Within DFT-r2SCAN, TiAuIn2 in P4/mmm (-3.6% uniaxial strain along [001], other dimensions held) is found to have a density of states N(E) averaged over approximately E_F ± 0.2 eV of 0.502 states/eV per atom, a mean Fermi velocity ⟨v_F⟩ of 4.551 10⁵ m/s, an energy difference ΔE with respect to the unstrained lattice of 13.10 meV atom⁻¹ and a tension-positive uniaxial stress of -6.321 GPa.
TaSi2C3 in P3m1 ([0001] axis strained uniaxially by -1%) was studied in SCAN, where its density of states N(E) averaged over approximately E_F ± 0.2 eV equals 0.338 states/eV per atom.
MgLuCu3Ag in R3m was studied in WC, where its density of states N(E) averaged over approximately E_F ± 0.2 eV equals 0.497 states/eV per atom.
Within rVV10, Mo2ReSSe5 in Cm (-0.8% biaxial strain in the (001) plane) is found to have a density of states N(E) averaged over approximately E_F ± 0.2 eV of 0.492 states/eV per atom, an energy difference ΔE with respect to the unstrained lattice of 0.977 meV atom⁻¹ and an average of the two in-plane principal stresses (tension taken as positive) of -1.118 GPa.
MoPdNi4 in F-43m was studied in DFT-PBEsol, where its density of states N(E) averaged over approximately E_F ± 0.2 eV equals 0.911 states/eV per atom, its G_VRH equals 118.0 GPa, its Young's modulus (Voigt–Reuss–Hill average) equals 306.5 GPa, its C11 equals 389.4 GPa, its C12 equals 184.9 GPa and its C44 equals 129.9 GPa.
Within DFT-PBEsol, Ge3C in P63mc is found to have a density of states N(E) averaged over approximately E_F ± 0.2 eV of 0.194 states/eV per atom, a G_VRH of 48.66 GPa, a Young's modulus (Voigt–Reuss–Hill average) of 124.6 GPa, a C11 of 143.4 GPa, a C12 of 68.88 GPa and a C13 of 51.91 GPa.
Within r²SCAN+rVV10, ordered GaSbS1.5Te1.5 in R-3m is found to have a density of states N(E) averaged over approximately E_F ± 0.2 eV of 0.193 states/eV per atom.
Sc2Ni3Pt in R-3m was studied in DFT-PBEsol, where its density of states N(E) averaged over approximately E_F ± 0.2 eV equals 0.753 states/eV per atom, its G_VRH equals 77.60 GPa, its Young's modulus (Voigt–Reuss–Hill average) equals 202.3 GPa, its C11 equals 277.4 GPa, its C12 equals 118.6 GPa and its C13 equals 114.5 GPa.
Ta3ZrN4 in P-6m2 was studied in DFT-HSE06, where its density of states N(E) averaged over approximately E_F ± 0.2 eV equals 0.207 states/eV per atom.
Within DFT-PBEsol, Mg2ScAl in P4/mmm is found to have a density of states N(E) averaged over approximately E_F ± 0.2 eV of 0.558 states/eV per atom and a mean Fermi velocity ⟨v_F⟩ of 5.321 10⁵ m/s.
Within DFT-HSE06, Mg2ScIn in P4/mmm is found to have a density of states N(E) averaged over approximately E_F ± 0.2 eV of 0.434 states/eV per atom, a mean Fermi velocity ⟨v_F⟩ of 6.824 10⁵ m/s, a G_VRH of 27.04 GPa, a Young's modulus (Voigt–Reuss–Hill average) of 69.71 GPa, a C11 of 75.33 GPa and a C12 of 66.19 GPa.
Mn6N in P-31m was studied in r²SCAN+rVV10, where its density of states N(E) averaged over approximately E_F ± 0.2 eV equals 1.002 states/eV per atom.
FeNiP in P-62m was studied in optB88-vdW, where its density of states N(E) averaged over approximately E_F ± 0.2 eV equals 0.672 states/eV per atom, its spin polarisation of the electronic states near the Fermi level equals -65.74 % and its maximum site-projected spin moment equals 1.380 μ_B.
Within DFT-HSE06, ZrMoSe3Te in P3m1 (biaxially strained by +1% in the (0001) plane, cell otherwise fixed) is found to have a density of states N(E) averaged over approximately E_F ± 0.2 eV of 0.183 states/eV per atom.
CsCl-type iron monosilicide was studied in TM (remark: doubtful: the average over energy may be far from the value at the Fermi level itself, and can even change the other way), where its density of states N(E) averaged over approximately E_F ± 0.2 eV equals 0.278 states/eV per atom.
Within DFT-r2SCAN, Y2AgAuTe in P-6m2 (under 6 GPa) is found to have a density of states N(E) averaged over approximately E_F ± 0.2 eV of 0.910 states/eV per atom.
Within r²SCAN+rVV10, Cr3Si-type V3Ge is found to have a density of states N(E) averaged over approximately E_F ± 0.2 eV of 1.407 states/eV per atom.
TiVTaC3 in Imm2 was studied in DFT-HSE06, where its density of states N(E) averaged over approximately E_F ± 0.2 eV equals 0.282 states/eV per atom.
MgCuZn2 in P4/mmm was studied in DFT-PBEsol, where its density of states N(E) averaged over approximately E_F ± 0.2 eV equals 0.246 states/eV per atom, its mean Fermi velocity ⟨v_F⟩ equals 10.95 10⁵ m/s, its G_VRH equals 33.81 GPa, its Young's modulus (Voigt–Reuss–Hill average) equals 88.97 GPa, its C11 equals 105.5 GPa and its C12 equals 78.04 GPa.
Within r²SCAN+SOC, Sc2ZnIn in P4/mmm (+4.5% shear strain between [100] and [001]) is found to have a density of states N(E) averaged over approximately E_F ± 0.2 eV of 0.679 states/eV per atom, a mean Fermi velocity ⟨v_F⟩ of 3.143 10⁵ m/s, an energy difference ΔE with respect to the unstrained lattice of 9.543 meV atom⁻¹ and a τ of 3.322 GPa.
Within MS-PBEl, Hf2V2C3N in Pmmm is found to have a density of states N(E) averaged over approximately E_F ± 0.2 eV of 0.368 states/eV per atom.
Sc2Rh4ZnGa in P4/mmm was studied in DFT-HSE06, where its density of states N(E) averaged over approximately E_F ± 0.2 eV equals 0.250 states/eV per atom.
Within optB88-vdW, InGaB2As3Sb in Cm is found to have a density of states N(E) averaged over approximately E_F ± 0.2 eV of 0.055 states/eV per atom.
NbW2RuC4 in Cmm2 was studied in DFT-PBEsol, where its density of states N(E) averaged over approximately E_F ± 0.2 eV equals 0.261 states/eV per atom, its G_VRH equals 249.2 GPa, its Young's modulus (Voigt–Reuss–Hill average) equals 610.7 GPa, its Poisson's ratio (Voigt–Reuss–Hill average) equals 0.226, its polycrystalline longitudinal elastic wave velocity v_l equals 7.562 km/s and its speed of sound (shear waves, polycrystal) equals 4.502 km/s.
Within DFT-r2SCAN, A15 Nb3In ((110) biaxial strain, ε = +0.5%) is found to have a density of states N(E) averaged over approximately E_F ± 0.2 eV of 1.457 states/eV per atom, an energy difference ΔE with respect to the unstrained lattice of 0.015 meV atom⁻¹ and an average of the two in-plane principal stresses (tension taken as positive) of -0.016 GPa.
Within DFT-HSE06, Ta2PdAuAl2 in C2/m is found to have a density of states N(E) averaged over approximately E_F ± 0.2 eV of 0.420 states/eV per atom.
Sn2O in P-3m1 was studied in LAK (remark: doubtful: it relaxed to a cell whose proportions differ from the given one's by over 8%), where its density of states N(E) averaged over approximately E_F ± 0.2 eV equals 0.328 states/eV per atom and its mean Fermi velocity ⟨v_F⟩ equals 11.14 10⁵ m/s.
Within AM05+U, CuZnHgBO4 in I-4 is found to have a density of states N(E) averaged over approximately E_F ± 0.2 eV of 0.338 states/eV per atom and a maximum site-projected spin moment of 0.036 μ_B.
Mn2N in P63/mmc was studied in HSE12s, where its density of states N(E) averaged over approximately E_F ± 0.2 eV equals 0.318 states/eV per atom.
Sc2Zr2FeRuCo2 in I4mm was studied in DFT-HSE06, where its density of states N(E) averaged over approximately E_F ± 0.2 eV equals 0.267 states/eV per atom.
Within rSCAN, AuRh3 in P-6m2 is found to have a density of states N(E) averaged over approximately E_F ± 0.2 eV of 1.641 states/eV per atom and a mean Fermi velocity ⟨v_F⟩ of 2.950 10⁵ m/s.
Within DFT-HSE06, MoFe3Si2 in P4/mmm ([001] axis strained uniaxially by +1.6%) is found to have a density of states N(E) averaged over approximately E_F ± 0.2 eV of 0.268 states/eV per atom, an energy difference ΔE with respect to the unstrained lattice of 3.761 meV atom⁻¹ and a tension-positive uniaxial stress of 6.832 GPa.